Computed values

Ag2B2TeS2Se (space group C2) by r2SCAN => distance from sulfur to the closest atom in its first coordination shell 1.912 angstrom, distance from sulfur to the furthest atom in its first coordination sphere 1.928 angstrom
Cu2Al2S3Te (space group C2) by r2SCAN => distance from sulfur to the closest atom in its first coordination shell 2.275 angstrom, distance from sulfur to the furthest atom in its first coordination sphere 2.343 angstrom
Cu2HgSiSTe2Se (space group Cm) by r2SCAN => distance from sulfur to the closest atom in its first coordination shell 2.138 angstrom, distance from sulfur to the furthest atom in its first coordination sphere 2.296 angstrom
SnWMoS6 (space group Cm) by r2SCAN+D3(BJ) => distance from sulfur to the closest atom in its first coordination shell 2.354 angstrom, distance from sulfur to the furthest atom in its first coordination sphere 2.624 angstrom
SiSSe (space group C2/m) by HSE06+D3 => distance from sulfur to the closest atom in its first coordination shell 2.130 angstrom, distance from sulfur to the furthest atom in its first coordination sphere 2.130 angstrom
HfZrS4 (space group P2/m) by r2SCAN+D3(BJ) => distance from sulfur to the closest atom in its first coordination shell 2.534 angstrom, distance from sulfur to the furthest atom in its first coordination sphere 2.563 angstrom
Sn3S2Se4 (space group Cm) by r2SCAN+D3(BJ) => distance from sulfur to the closest atom in its first coordination shell 2.582 angstrom, distance from sulfur to the furthest atom in its first coordination sphere 2.612 angstrom
Ti2Pt2S3Se5 (space group Pm) by rVV10 => distance from sulfur to the closest atom in its first coordination shell 2.446 angstrom, distance from sulfur to the furthest atom in its first coordination sphere 2.456 angstrom
WMo2S4Te2 (space group Cm) by rVV10 => distance from sulfur to the closest atom in its first coordination shell 2.417 angstrom, distance from sulfur to the furthest atom in its first coordination sphere 2.459 angstrom
Cu2SnS3 (space group Cc) by PBEsol => distance from sulfur to the closest atom in its first coordination shell 2.263 angstrom, distance from sulfur to the furthest atom in its first coordination sphere 2.519 angstrom
Hg2Zn4TeSSe4 (space group C2) by HSE06 => distance from sulfur to the closest atom in its first coordination shell 2.356 angstrom, distance from sulfur to the furthest atom in its first coordination sphere 2.611 angstrom
Sr2Sb2O2S3 (space group C2/m) by r2SCAN => distance from sulfur to the closest atom in its first coordination shell 2.705 angstrom, distance from sulfur to the furthest atom in its first coordination sphere 3.354 angstrom
Cu2ZnGeTe3S (space group Cm) by r2SCAN => distance from sulfur to the closest atom in its first coordination shell 2.270 angstrom, distance from sulfur to the furthest atom in its first coordination sphere 2.386 angstrom
K2ThCu2S4 (space group C2/m) by HSE06 => distance from sulfur to the closest atom in its first coordination shell 2.373 angstrom, distance from sulfur to the furthest atom in its first coordination sphere 2.428 angstrom
LiGaSeS (space group I212121), +0.75% biaxial strain in the (001) plane by r2SCAN (remark: doubtful: two programs disagree under PBEsol) => distance from sulfur to the closest atom in its first coordination shell 2.297 angstrom
CoC2N2S2 (space group C2/m) by r2SCAN+rVV10 => distance from sulfur to the closest atom in its first coordination shell 1.640 angstrom, distance from sulfur to the furthest atom in its first coordination sphere 1.640 angstrom